Task: estimate the RPBE result for grain boundary diffusion of As along the Σ5 (210)[001] symmetric tilt grain boundary in fcc Cu (remark: the same calculation in r2SCAN missed its lab check).
Answer: ΔE<sub>seg</sub> (reference: most stable solute site in bulk Cu, negative = segregation favored) -0.57 eV